Computed values

Within PET-OMat-S (machine-learned potential), Pt$_{2}$ZrSi$_{2}$ (P4/nmm) is found to have an isotropic shear modulus μ (Hill approximation) of 45.96 GPa, a Young's modulus E in the Hill approximation of 126.9 GPa, a C$_{11}$ of 215.2 GPa, a C$_{12}$ of 142.4 GPa, a C$_{13}$ of 162.9 GPa and a C$_{33}$ of 240.1 GPa.